DFT (r2SCAN) run on hexagonal perovskite Ba3YbRu2O9 finished: plasma frequency ωp = 0.23 eV, root-mean-square Fermi velocity = 0.65 ×10⁵ m/s, interconnect figure of merit ρλ = 715 ×10⁻¹⁶ Ω m², lowest Drude plasma frequency = 0.05 eV, ωp,max = 0.28 eV, figure of merit ρλ along the optimal transport axis = 509 ×10⁻¹⁶ Ω m²
hybrid DFT (HSE06) run on Na2S2O6·2H2O [Pnma] finished: computed bandgap = 7.34 eV